{"compound": "additional O atom in a-Mo2C", "system": "in one cell, at the most stable site, with nearby atoms Mo 2.06, Mo 2.08, Mo 2.16, Mo 2.21, Mo 2.37 Å away, without zero-point energy", "method": "RPBE on rescaled r2SCAN geometries", "remark": "not checked against measurements; a learned potential made the glass", "solution energy at the most stable site (per atom, from triplet O2 gas) [eV]": -1.93}
{"compound": "additional O atom in a-Ti37Al27C36", "system": "one cell, deepest site, neighbors: Al (1.75 Å), Al (1.77 Å), Al (1.83 Å), ZPE excluded", "method": "PBEsol on rescaled r2SCAN geometries", "remark": "not checked against measurements; a learned potential made the glass", "solution energy at the most stable site (per atom, from triplet O2 gas) [eV]": -4.72}